We ran DFT (r2SCAN) on O-site N near the a-Al2O3/a-In3GaZn2O8 interface (0.1 Å from interface 1 in a-In3GaZn2O8, coordinated by 1 Al, 1 Ga and 1 In) (remark: one site in one model; a metastable level in HSE06; the glass itself may hold the carrier; includes a wider rearrangement of the stack; not converged with the cell's size; an unsure charge correction; its depth differs with its charge; the same calculation in HSE06 missed its lab check) and found that its defect level (+4/-1) above E_V of a-In3GaZn2O8 is 1.08 eV.